- Pd₂AuSe₃ (P3̄m1, No. 164), Sb incorporated on the Au sublattice (Sb(Au)), on 1 of 6 sublattice sites: DFT-PBEsol substitution energy -1.08 eV
- ordered InAs₀.₄Sb₀.₆ (R3̄m, No. 166): MACE-MPA-0 (machine-learned potential) bulk modulus B_0 50 GPa
- Ir₄ZnSn₇ (Fd3̄m, No. 227), far configuration: DFT-r2SCAN closest separation of the Zn atom pair 5.464 angstrom
- Ni₄Cu₄Zn (I4/mmm, No. 139): PET-OMat-S (machine-learned potential) lowest ω_opt(Γ) (< 0 if imaginary) 148.1 cm-1
- MnCo₈ (I4/mmm, No. 139), (001) surface, 6.9 Å thick film: vdW-DF2 work function Φ 4.90 eV
- chalcopyrite magnesium germanium phosphide, N incorporated on the P sublattice (N(P)), on 1 of 16 sublattice sites: DFT-HSE06 lattice constant a 5.710 angstrom, c-axis lattice parameter 10.37 angstrom, average nearest-neighbor distance at the 4-coordinate dopant site 2.058 angstrom, relative variation of the volume per atom -4.021 %
- LiCu3TiTe4 (P-43m): PBEsol0 strong-absorption onset (α = 10 μm⁻¹) 2.993 eV, power reflection coefficient at 589 nm 24.91 %, RI at 589 nm 2.993, optical constant k at λ = 589 nm 0.000, RI at 193 nm 1.874, optical constant k at λ = 193 nm 1.940
- Hf₃Rh₄In (R3̄m, No. 166), neutral vacancy on the Hf sublattice (V(Hf)) (8-fold site), supercell of 32 atoms: r2SCAN+SOC average DOS within approximately ±0.4 eV of the Fermi level 0.645 states/eV per atom
- ScRu₂Ge₂ (I4/mmm, No. 139), neutral Ge interstitial (Geᵢ), supercell size: 25 atoms, reference: pure elements: SG4 (remark: doubtful: it includes the strain energy of another functional's geometry) ΔE_f 1.33 eV
- Ta₃WMo₂ (P4/mmm, No. 123): r2SCAN+rVV10 ΔH_f -0.17 eV/atom
- Ba2AuSe (Cmcm): DFT-PBEsol lowest ω_opt(Γ) (< 0 if imaginary) 25.05 cm-1
- In₆GaSb₇ (P1, No. 1), neutral Ga interstitial (Gaᵢ), supercell of 28 atoms: optB88-vdW calculated HOMO-LUMO gap 0.000 eV
- TaMo6 (R-3m): DFT-r2SCAN average volume per atom 16.0 Å^3/atom
- vanadium monoxide (P4/nmm, No. 129), (001) surface, 13.4 Å thick film: DFT-r2SCAN (remark: doubtful) work function Φ 2.90 eV
- Al₄Nb₃C₆ (R3̄m, No. 166), neutral Al-on-Nb antisite defect (Al(Nb)) (site 1 of 2), supercell size: 52 atoms, reference: pure elements: r2SCAN+SOC ΔE_f 2.22 eV
- paolovite (Pd₂Sn), In incorporated on the Sn sublattice (In(Sn)), on 1 of 8 sublattice sites: SevenNet-l3i5 (machine-learned potential) substitution energy 0.03 eV